Computed values

| formula | space group | case | theory | remark | result |
|---|---|---|---|---|---|
| monoclinic Cu2 Hg1 S3 Sn1 Te1 | Cm | (20$\bar{1}$) facet, Sn-terminated, with HgS$_2$ beneath | r²SCAN | - | work function φ 4.99 eV |
| monoclinic C3 Mo2 Ti2 | C2/m | (31$\bar{1}$) facet, C3 Mo2 Ti2-terminated, with C3 Mo2 Ti2 beneath | r²SCAN | - | surface formation energy 1.99 J/m^2 |
| rhombohedral O6 Pt1 Sr3 Zn1 | R$\bar{3}$c | excess electron self-trapped as a small polaron | r²SCAN | - | stabilisation energy of the self-trapped state 1.25 eV; E$_c$ − E$_t$ 2.64 eV; energy cost of the lattice distortion 1.39 eV |
| α-Ti | P63/mmc | dilute Ga solute | r²SCAN | it replaces Ti | solution energy relative to the elemental solute -1.14 eV; E$_{sol}$ at the solubility limit 0.24 eV; relaxation volume ΔV$_{rel}$ -4.0 Å³ per solute atom; strongest impurity–vacancy binding energy (vacancy on a neighbouring site) 0.12 eV |